VGeSb in I4mm was studied in GW (G₀W₀@PBEsol), where its average DOS within approximately ±0.2 eV of the Fermi level equals 0.601 states/eV per atom and its mean Fermi velocity ⟨v_F⟩ equals 4.257 10⁵ m/s.
ScCd₂ in P6/mmm (lattice fixed to that of ScZn₂) was studied in BEEF-vdW, where its average DOS within approximately ±0.2 eV of the Fermi level equals 0.763 states/eV per atom and its mean Fermi velocity ⟨v_F⟩ equals 4.444 10⁵ m/s.
Within r2SCAN, Au2HPS4 in P1 (+3% biaxial strain in the (001) plane, other dimensions held) is found to have a strain energy of 2.135 meV per atom and an average in-plane normal stress (+ tensile, − compressive) of 0.439 GPa.
Al₂TeSe₄ in I4/m (under 1 GPa) was studied in r2SCAN, where its lowest zone-center optical phonon frequency (negative if imaginary) equals 95.63 cm^-1, its Tr(κ_L)/3 at room temperature equals 5.190 W/(m·K), its κ_L (⊥ c, 300 K) equals 4.408 W/(m·K), its c-axis κ_lat at room temperature equals 6.753 W/(m·K) and its mean phonon thermal conductivity κ_ph at room temperature, excluding phonon-isotope scattering equals 5.338 W/(m·K).
La₂Au in P3̄m1 (lattice fixed to that of La₂Ir) was studied in r2SCAN (remark: doubtful), where its mean Fermi velocity ⟨v_F⟩ equals 2.304 10⁵ m/s, its Drude ħω_p (ab-plane component) equals 3.409 eV and its ρ × λ (directional average) equals 14.65 10⁻¹⁶ Ω m².
AlZn₃ in R3̄m ((0001) biaxial strain, ε = +3%) was studied in r2SCAN, where its mean atomic volume equals 15.2 Å³/atom.
Within HSE06, Ba2Te2SeS in P1 (+1.2% biaxial strain in the (001) plane) is found to have a length of lattice vector a of 5.253 Å, a b of 5.730 Å, a lattice constant c of 8.713 Å, a density of 4.749 g cm⁻³, an average nearest-neighbor distance ⟨d_NN⟩ of 2.795 Å and a shortest Ba–neighbor distance in the first coordination shell of 3.305 Å.
LaZrC in Pmmn was studied in optB88-vdW, where its mean atomic volume equals 22.0 Å³/atom.
CaO3 in Aea2 was studied in mBJ, where its conduction-band effective mass equals 1.66 mₑ.
PbMg4TeS2Se2 in Cm was studied in r2SCAN, where its conduction-band effective mass equals 0.50 mₑ.
Within HSE06, YMnAl₂ in Cmcm is found to have a formation energy per atom of -0.39 eV/atom.
Ba₂ZrTiN₄ in P4mm ((001) biaxial strain, ε = +1.2%) was studied in HSE06, where its length of lattice vector a equals 4.095 Å, its lattice constant c equals 8.176 Å, its density equals 5.691 g cm⁻³, its average nearest-neighbor distance ⟨d_NN⟩ equals 2.182 Å, its shortest Ba–neighbor distance in the first coordination shell equals 2.783 Å and its distance from barium to the furthest atom in its first coordination sphere equals 3.487 Å.
cubic Laves phase NbCr₂ was studied in PBEsol (remark: without LO-TO splitting), where its maximum zone-center phonon frequency (no LO-TO splitting) equals 416 cm^-1.
GeSi2 in I41/amd was studied in PBEsol, where its mean atomic volume equals 20.8 Å³/atom.
Zr4MoAl3 in I4/mmm was studied in LDA, where its average DOS within approximately ±0.2 eV of the Fermi level equals 0.591 states/eV per atom.
Within r2SCAN, Sn₃SSe₃Te₂ in P3m1 (lattice fixed to that of Pt₃SSe₃Te₂) is found to have an average DOS within approximately ±0.2 eV of the Fermi level of 0.250 states/eV per atom.
Within HSE06, PbSnSSe in P2/m is found to have a mean atomic volume of 27.1 Å³/atom.
Fr₂Rb₂Ag₄TeSe₃ in Cm was studied in HSE06, where its calculated E_g equals 0.87 eV.
Within PBEsol, InAl₂P₃ in Immm is found to have a mean atomic volume of 17.5 Å³/atom.
Within PBEsol, InGa₂Al₂P₅ in Imm2 is found to have a static relative permittivity of 12.0.
Y₂In₂SeS₅ in P1 was studied in SevenNet-0 (machine-learned potential), where its incompressibility equals 66 GPa.
Within PET-OMAD-S (machine-learned potential), Na₄Ca₄As₃P in P4̄3m is found to have an incompressibility of 35 GPa.
LuInC₃N₆ in R3c was studied in LDA, where its calculated E_g equals 2.76 eV.
TiPdPtTe₃Se₃ in R3 was studied in HSE12, where its calculated E_g equals 0.61 eV.
LaPt₂Si in R3̄m was studied in PET-OMAD-S (machine-learned potential), where its formation energy per atom equals -1.02 eV/atom.
ScTiB₄ in Immm was studied in HSE06, where its calculated E_g equals 0.00 eV.
Within r2SCAN+D4, NaBaSF in P4/nmm is found to have a lowest zone-center optical phonon frequency (negative if imaginary) of 74.04 cm^-1, an average ε_∞ of 3.454, a direction-averaged n(0) of 1.859 and an optical birefringence (extraordinary minus ordinary) of -0.065.
ZrPt₂Cu in I4/mmm (lattice fixed to that of TiPt₂Cu) was studied in r2SCAN, where its electrical resistivity at 300 K equals 7.4 micro-ohm cm.
Within HISS, Ca₂Al₄SeS₇ in Pm (remark: doubtful: it includes the strain energy of another functional's geometry) is found to have an energy of mixing ΔE_mix (reference states: CaAl₂Se₄ and CaAl₂S₄, both in space group Cccm) of 4.856 meV per atom.
SrMgZn2Al2 in P-3m1 was studied in MS2 (remark: doubtful: it includes the strain energy of another functional's geometry), where its formation energy per atom equals -0.17 eV/atom.
Within r2SCAN, Y₄RuCu₃ in P4/mmm is found to have a formation energy per atom of -0.29 eV/atom.
SrPb₃O₄ in I4mm was studied in PBEsol (remark: doubtful: it relaxed to a cell whose proportions differ from the given one's by over 8%; without LO-TO splitting), where its maximum zone-center phonon frequency (no LO-TO splitting) equals 464 cm^-1.